First-principles data

With DFT (r2SCAN), we obtain for Mn₃Am₂Sb₄S₁₂ (C2/m) a Mn–S nearest-neighbor distance of 2.41 Å, a Sb–S nearest-neighbor distance of 2.47 Å and an Am–S nearest-neighbor distance of 2.89 Å. Calculations on Y₂W₄Ni₃C₃ (C2/c) with DFT (r2SCAN) yield a W–C nearest-neighbor distance of 2.06 Å, an Y–C nearest-neighbor distance of 2.47 Å and a W–Ni nearest-neighbor distance of 2.64 Å. With r²SCAN+rVV10, we obtain for UOCl₄ (I4/m) a U–O nearest-neighbor distance of 2.04 Å and a U–Cl nearest-neighbor distance of 2.47 Å. With r²SCAN+rVV10, we obtain for Ba₃Sn₄P₆ (P2₁/m) a Sn–P nearest-neighbor distance of 2.50 Å and a Ba–P nearest-neighbor distance of 3.13 Å. Calculations on YScMg₁₄ (P4/mmm) with DFT (r2SCAN) yield a distance between nearest magnesium atoms of 3.04 Å, a Sc–Mg nearest-neighbor distance of 3.13 Å and an Y–Mg nearest-neighbor distance of 3.20 Å. With DFT (r2SCAN), we obtain for TaMnCoRu (F-43m) a Mn–Co nearest-neighbor distance of 2.63 Å, a Ta–Co nearest-neighbor distance of 2.63 Å and a Ta–Ru nearest-neighbor distance of 2.63 Å. Calculations on IrSi₆₄ (P-43m) with DFT (r2SCAN) yield a distance between nearest silicon atoms of 2.32 Å and an Ir–Si nearest-neighbor distance of 2.46 Å. Calculations on Gd₃Ni₆Si₂ (Im-3m) with DFT (r2SCAN) yield a Ni–Si nearest-neighbor distance of 2.40 Å and a Gd–Ni nearest-neighbor distance of 2.82 Å. Calculations on TlTmSe₂ (R-3m) with r²SCAN+rVV10 yield a Tm–Se nearest-neighbor distance of 2.82 Å and a Tl–Se nearest-neighbor distance of 3.28 Å. Calculations on YPSe₃S (P-1) with r²SCAN+rVV10 yield a P–S nearest-neighbor distance of 2.01 Å, a P–Se nearest-neighbor distance of 2.22 Å and an Y–S nearest-neighbor distance of 2.72 Å. Calculations on SrLaPd₄ (F-43m) with DFT (r2SCAN) yield a distance between nearest palladium atoms of 2.77 Å, a La–Pd nearest-neighbor distance of 3.25 Å and a Sr–Pd nearest-neighbor distance of 3.25 Å. Calculations on Ag5NpBr12 (P-1) with r²SCAN+rVV10 yield an Ag–Br nearest-neighbor distance of 2.60 Å and a Np–Br nearest-neighbor distance of 2.77 Å. With DFT (r2SCAN), we obtain for ZrZn₂Si (P4/mmm) a distance between nearest zinc atoms of 2.76 Å and a Zr–Si nearest-neighbor distance of 2.76 Å. With DFT (r2SCAN), we obtain for Ti6CO2N3 (C2/m) a Ti–N nearest-neighbor distance of 2.05 Å, a Ti–C nearest-neighbor distance of 2.10 Å and a Ti–O nearest-neighbor distance of 2.21 Å. Calculations on NaSc3Br8 (Cmc21) with r²SCAN+rVV10 yield a Sc–Br nearest-neighbor distance of 2.67 Å and a Na–Br nearest-neighbor distance of 2.83 Å. Calculations on Rb₂Ho₂HfS₆ (C2/m) with r²SCAN+rVV10 yield a Hf–S nearest-neighbor distance of 2.57 Å, a Ho–S nearest-neighbor distance of 2.71 Å and a Rb–S nearest-neighbor distance of 3.28 Å. With DFT (r2SCAN), we obtain for SrAg₂Zn₁₀ (Fmmm) a distance between nearest zinc atoms of 2.57 Å, a distance between nearest silver atoms of 2.64 Å and a Sr–Zn nearest-neighbor distance of 3.25 Å. Calculations on Y₃Pd₅Cu₂ (P4/mbm) with DFT (r2SCAN) yield a Pd–Cu nearest-neighbor distance of 2.53 Å, an Y–Cu nearest-neighbor distance of 2.82 Å and an Y–Pd nearest-neighbor distance of 2.92 Å. With DFT (r2SCAN), we obtain for GdPtAl (Pnma) a Pt–Al nearest-neighbor distance of 2.60 Å and a Gd–Pt nearest-neighbor distance of 2.87 Å. With DFT (r2SCAN), we obtain for ZnV2O6 (P-31m) a V–O nearest-neighbor distance of 1.86 Å and a Zn–O nearest-neighbor distance of 2.10 Å. Calculations on Cs₂RbHgF₅ (Immm) with DFT (r2SCAN) yield a Hg–F nearest-neighbor distance of 2.26 Å, a Cs–F nearest-neighbor distance of 2.90 Å and a Rb–F nearest-neighbor distance of 3.25 Å. Calculations on Zr₂TaB₆ (P6/mmm) with DFT (r2SCAN) yield a distance between nearest boron atoms of 1.79 Å, a Ta–B nearest-neighbor distance of 2.49 Å and a Zr–B nearest-neighbor distance of 2.51 Å. With DFT (r2SCAN), we obtain for LiCrO3F (C2/m) a Cr–O nearest-neighbor distance of 1.59 Å, a Cr–F nearest-neighbor distance of 1.73 Å and a Li–O nearest-neighbor distance of 1.94 Å. With r²SCAN+rVV10, we obtain for MgTlP (R-3m) a Mg–P nearest-neighbor distance of 2.57 Å and a Tl–P nearest-neighbor distance of 3.05 Å. With r²SCAN+rVV10, we obtain for InTeF (P2₁/m) an In–F nearest-neighbor distance of 2.08 Å and an In–Te nearest-neighbor distance of 2.83 Å. Calculations on SrCu₃In₃ (Pmmn) with DFT (r2SCAN) yield a distance between nearest copper atoms of 2.54 Å, a Cu–In nearest-neighbor distance of 2.66 Å and a Sr–Cu nearest-neighbor distance of 3.12 Å. With DFT (r2SCAN), we obtain for Li₂AlF₆ (P4₂/mnm) an Al–F nearest-neighbor distance of 1.80 Å and a Li–F nearest-neighbor distance of 1.97 Å. Calculations on CaIr3Si2 (Imma) with DFT (r2SCAN) yield an Ir–Si nearest-neighbor distance of 2.41 Å and a Ca–Ir nearest-neighbor distance of 3.13 Å. With DFT (r2SCAN), we obtain for Zr₂Cu (I4/mmm) a Zr–Cu nearest-neighbor distance of 2.85 Å. With DFT (r2SCAN), we obtain for NaGdCr₂O₈ (I-4m2) a Cr–O nearest-neighbor distance of 1.64 Å, a Gd–O nearest-neighbor distance of 2.35 Å and a Na–O nearest-neighbor distance of 2.38 Å. With r²SCAN+rVV10, we obtain for PrNdO₂Br₂ (P4mm) a Nd–O nearest-neighbor distance of 2.35 Å, a Pr–O nearest-neighbor distance of 2.37 Å, a Nd–Br nearest-neighbor distance of 3.25 Å and a Pr–Br nearest-neighbor distance of 3.25 Å. Calculations on Na3Ce2PaSe6 (C2/m) with r²SCAN+rVV10 yield a Pa–Se nearest-neighbor distance of 2.92 Å, a Ce–Se nearest-neighbor distance of 2.99 Å and a Na–Se nearest-neighbor distance of 2.99 Å.